Simulation summary

Calculations on BiOS [I4/mmm, #139] with HSE06 yield a theoretical band gap of 1.09 eV. Calculations on Cd2GeS4 [I-42m] (start: r²SCAN) with GW (G₀W₀@r2SCAN) yield a theoretical band gap of 3.40 eV. With HSE06, we obtain for C2O3F2 [P2_12_12_1, #19] a theoretical band gap of 7.40 eV. With HSE06, we obtain for CaAl2O4 (calcium aluminum oxide) [P6_322, #182] a theoretical band gap of 4.84 eV. Calculations on AgGa16Sn7O32 (silver gallium tin oxide) [Cm, #8] with HSE06 yield a theoretical band gap of 1.40 eV. Calculations on Tm2Sn2O7 [Fd-3m] with r²SCAN (remark: 4f levels left out) yield a theoretical band gap of 3.55 eV. With HSE06, we obtain for SrPrCuSe3 (strontium praseodymium copper selenide) [Pnma, #62] (remark: 4f levels left out) a theoretical band gap of 1.79 eV. With HSE06, we obtain for ordered CuGaTe1.5S0.5 [C2, #5] a theoretical band gap of 1.46 eV.